Cs2LiSb (Cmcm), (010) surface, 21.8 Å film by DFT (r2SCAN) → CBM depth below vacuum 2.04 eV
rhombohedral MnS₂ (R3̄m), atomically thin sheet, number of layers: 1 by hybrid DFT (HSE06) (remark: doubtful) → CBM depth below vacuum 5.39 eV
monoclinic GeSb₂SeTe₃ (Pm), atomically thin sheet, number of layers: 1 by rev-vdW-DF2 (remark: doubtful) → CBM depth below vacuum 5.21 eV
orthorhombic CdHg₂S₂Se (010) surface (Cmc2₁), 10.9 Å thick film by PBEsol+D3(BJ) → CBM depth below vacuum 4.54 eV
orthorhombic ordered InP₀.₅As₀.₅ (100) surface (Pmn2₁), 10.6 Å thick film by DFT (r2SCAN) → CBM depth below vacuum 4.03 eV
BaCu2S2 (Pnma), (001) surface, 15.3 Å film by r²SCAN+D4 → CBM depth below vacuum 2.02 eV
rhombohedral Ga₄BP₄Sb (112̄0) surface (R3m), 7.6 Å thick film by GAM → CBM depth below vacuum 4.21 eV
Cs2AgRhF6 (Fm-3m), (110) surface, 9.3 Å film by DFT (r2SCAN) → CBM depth below vacuum 4.18 eV
SnO2 (P-3m1), sheet, 3 layers by optB88-vdW → CBM depth below vacuum 6.63 eV [expt.: SnO2 (P42/mnm): electron affinity = 4.8 eV]
tetragonal MgIn₂Se₄ (101) surface (I4̄2m), 20.7 Å thick film by r²SCAN+SOC → CBM depth below vacuum 4.85 eV
monoclinic Ga₆P₂As₃Sb (010) surface (Cm), 6.0 Å thick film by mBEEF → CBM depth below vacuum 4.60 eV
orthorhombic ZnSe (010) surface (Pmmn), 12.3 Å thick film by DFT (LDA) → CBM depth below vacuum 4.27 eV [expt.: ZnSe (F-43m): electron affinity = 4.09 eV (300 K)]
Sb₂S₃, neutral Sb on the S site (Sb_S) (2-fold site) in a sheet, 30-atom host supercell by DFT-PBEsol (remark: doubtful) → CBM depth below vacuum 4.81 eV
monoclinic Sr₄BiBr₅ (100) surface (C2/m), 9.2 Å thick film by r²SCAN+D4 → CBM depth below vacuum 1.74 eV
Pt5Se9Te (Cm), sheet, 1 layer by r²SCAN+D3(BJ) (remark: doubtful) → CBM depth below vacuum 4.43 eV
TlFeBr4 (Pnna), (001) surface, 10.1 Å film by DFT-PBEsol (remark: not the ground state) → CBM depth below vacuum 5.64 eV
tetragonal HgGeSb₂ (110) surface (I4̄2d), 4.5 Å thick film by hybrid DFT (HSE06) → CBM depth below vacuum 4.31 eV
tetragonal Na₂AgCl₃ (100) surface (I4/mmm), 7.8 Å thick film by DFT-PBEsol → CBM depth below vacuum 2.76 eV
SrZnO2 (Pnma), (010) surface, 6.6 Å film by DFT (r2SCAN) → CBM depth below vacuum 2.93 eV
Sn₃S₂Se₄, neutral Sn on the Se site (Sn_Se) (site 2 of 2) in a sheet, 27-atom host supercell by hybrid DFT (HSE06) (remark: doubtful) → CBM depth below vacuum 4.51 eV
HfSeHBr, neutral Se vacancy (V_Se) in a sheet, 36-atom host supercell by WC (remark: doubtful) → CBM depth below vacuum 4.16 eV
trigonal NaIrS₂ (101̄0) surface (P3̄m1), 12.6 Å thick film by hybrid DFT (HSE06) → CBM depth below vacuum 3.87 eV
rhombohedral ordered MgSe₀.₅Te₀.₅ (112̄0) surface (R3̄m), 12.1 Å thick film by hybrid DFT (HSE06) → CBM depth below vacuum 3.67 eV
trigonal SrCa₂N₂ (112̄0) surface (P3̄m1), 5.9 Å thick film by mBEEF → CBM depth below vacuum 2.38 eV
AgAlTe2, (010) film, about 9 Å thick ({110} on the underlying cubic axes), with Se for the outermost Te by hybrid DFT (HSE06) → CBM depth below vacuum 4.10 eV
MgCdSe2 (Cm), (010) surface, 10.6 Å film by hybrid DFT (HSE06) → CBM depth below vacuum 3.71 eV
monoclinic ZnSb₂ (100) surface (P2₁/c), 9.8 Å thick film by DFT-PBEsol → CBM depth below vacuum 3.81 eV
ZnSnSbBi, (112̄0)-cut slab, ≈9-Å-thick layer with the outermost Bi substituted by As, indices in the ordered crystal's lattice basis by BEEF-vdW → CBM depth below vacuum 4.62 eV
ordered HfS₀.₅Se₁.₅, neutral Hf vacancy (V_Hf) (site 3 of 3) in a sheet, 36-atom host supercell by HSE12 (remark: doubtful) → CBM depth below vacuum 6.22 eV
TaMoSe3Te, sheet by r²SCAN+rVV10 → CBM depth below vacuum 5.13 eV
In3GaAlSb5 (Imm2), (100) surface, 4.5 Å film by DFT (LDA) → CBM depth below vacuum 3.94 eV
UB2O6, sheet by N12 → CBM depth below vacuum 5.69 eV